clean GaN(10-10), strained by +3.0% in its plane, neutral C atom on N's site, 1.40 nm² cell | RPBE//r²SCAN+rVV10 (remark: r2SCAN+rVV10 missed its lab check) | total-energy difference E_surface layer − E_6th layer: -0.61 eV | segregation energy from the sixth atomic layer to the second atomic layer, negative if favourable: -0.51 eV | segregation energy from the sixth atomic layer to the third atomic layer, negative if favourable: -0.39 eV | ΔE(6→4), negative when favorable: -0.17 eV
wurtzite GaN alloyed with Sc at 25% of the cation sites, (0001) film, equibiaxial strain +3%, one SQS realization (Ga36Sc12N48), lowest unconstrained path found for polarization switching in 48 f.u. | LDA (remark: not checked against measurements) | ferroelectric switching barrier: 73.6 meV per formula unit
amorphous indium gallium zinc oxide with an atomic ratio of In:Ga:Zn = 5:1:3, O atom (bonded to 1 In, 1 Ga and 1 Zn; 3.23 Å from the defect) at interstitial H (charge +1; as a hydroxyl; nearest metals Ga at 2.4 Å, Zn at 2.5 Å, Zn at 2.6 Å, Zn at 3.1 Å and Ga at 3.2 Å) | LAK on r²SCAN geometries (remark: such values missed their lab check; a learned potential made the glass; includes a lasting rearrangement of the glass) | nuclear quadrupole coupling constant C_Q of ¹⁷O: 5.01 MHz
gaseous InI, name: indium monoiodide | ωB97M-V//ωB97X-D3(BJ) | ΔE_relax (anion, neutral geometry → anion geometry): -0.17 eV